Q: What does r²SCAN give for Ca5Ni9P7 [P-6]?
A: The average Bader volume per Ca atom is 12.7 Å^3, the average Bader volume per Ni atom is 13.0 Å^3 and the average Bader volume per P atom is 20.4 Å^3.

Q: What does r²SCAN give for Al1 Ge1 La1 [P6_3/mmc]?
A: The average Bader volume per La atom is 24.3 Å^3, the average Bader volume per Al atom is 14.3 Å^3 and the average Bader volume per Ge atom is 32.5 Å^3.

Task: estimate the r²SCAN result for Ba3 Ge6 N4 O9 [P3].
Answer: average Bader volume per Ba atom 25.7 Å^3, average Bader volume per Ge atom 8.3 Å^3, average Bader volume per O atom 17.1 Å^3 and average Bader volume per N atom 15.7 Å^3

Task: estimate the r2SCAN+rVV10 result for Be1 Br1 I1 [Ima2].
Answer: average Bader volume per Be atom 2.3 Å^3, average Bader volume per I atom 49.8 Å^3 and average Bader volume per Br atom 39.7 Å^3

Task: estimate the r²SCAN result for B1 Nb10 Si6 [P-31m].
Answer: average Bader volume per Nb atom 14.4 Å^3, average Bader volume per Si atom 17.7 Å^3 and average Bader volume per B atom 12.0 Å^3

Q: What does r²SCAN give for Mg5 Ni1 Pt4 [P4/mmm]?
A: The average Bader volume per Mg atom is 5.1 Å^3, the average Bader volume per Ni atom is 21.9 Å^3 and the average Bader volume per Pt atom is 25.8 Å^3.

Task: estimate the r²SCAN result for Ti3Pd5 [Ibam].
Answer: average Bader volume per Ti atom 9.8 Å^3 and average Bader volume per Pd atom 18.5 Å^3

Q: What does r²SCAN give for Ge2 O7 Pb2 Rb2 [P-3m1]?
A: The average Bader volume per Rb atom is 25.1 Å^3, the average Bader volume per Pb atom is 28.3 Å^3, the average Bader volume per Ge atom is 8.2 Å^3 and the average Bader volume per O atom is 16.9 Å^3.

Q: What does r²SCAN give for PuPdGa [P63/mmc]?
A: The average Bader volume per Pu atom is 20.7 Å^3, the average Bader volume per Pd atom is 22.0 Å^3 and the average Bader volume per Ga atom is 17.7 Å^3.

Task: estimate the r²SCAN result for Ba1 Pd1 Zn2 [R3m].
Answer: average Bader volume per Ba atom 31.0 Å^3, average Bader volume per Pd atom 25.8 Å^3 and average Bader volume per Zn atom 20.2 Å^3

Task: estimate the r²SCAN result for In1 Nb6 Te8 [P-6].
Answer: average Bader volume per In atom 30.5 Å^3, average Bader volume per Nb atom 16.2 Å^3 and average Bader volume per Te atom 30.5 Å^3

Q: What does r²SCAN give for Ga1 Ir1 Y2 [P2_1/m]?
A: The average Bader volume per Y atom is 16.4 Å^3, the average Bader volume per Ir atom is 32.1 Å^3 and the average Bader volume per Ga atom is 25.2 Å^3.